Compound & Space group & System & Theory & Remark & Result \\
\hline
Cu$_5$Al & Cmmm & - & r2SCAN & - & calculated bandgap energy 0.00 eV \\
Ni$_4$PdPt$_3$ & I4/mmm & - & PBEsol+SOC & - & electronic density of states near the Fermi level (within about 0.2 eV) 1.668 states/eV per atom; largest local magnetic moment (spin contribution) 0.633 μB; magnitude of the largest atomic orbital magnetic moment 0.084 μB \\
K$_5$AuO$_2$S & P4/mmm & - & MACE-MPA-0+D3(BJ) (machine-learned potential) & - & formation energy per atom -1.17 eV/atom \\
Ba2Mg2Al5Ga & C222 & - & MACE-MPA-0 (machine-learned potential) & - & formation energy per atom -0.20 eV/atom \\
Mn$_5$Ni & P$\bar{6}$2m & - & RPA@r²SCAN & - & formation energy per atom 0.00 eV/atom \\
La$_3$Ga$_2$ & I4/mmm & - & PBEsol & without LO-TO splitting & maximum zone-center phonon frequency (no LO-TO splitting) 132 cm-1 \\
CsRb4F5 & C2/m & - & r2SCAN & - & mean atomic volume 23.3 Å³/atom \\
perovskite Ti$_3$AlC & - & biaxially strained by +2.4% in the (001) plane & PBEsol & - & mean atomic volume 14.7 Å³/atom \\
CsLiSnBr$_4$Cl$_2$ & C2 & - & PET-MAD-S 1.6 (machine-learned potential) & - & mean atomic volume 35.6 Å³/atom \\
RbPBr6 & C2/m & - & HSE06 & - & mean atomic volume 37.5 Å³/atom \\
KLaSe2 & P63/mmc & - & r²SCAN+D3(BJ)-ATM & - & calculated direct gap E$_g$,dir 2.901 eV \\
Mg2HfO4 & C2/m & -1.5% biaxial strain in the (100) plane & r²SCAN+D3(BJ) & - & calculated direct gap E$_g$,dir 4.526 eV \\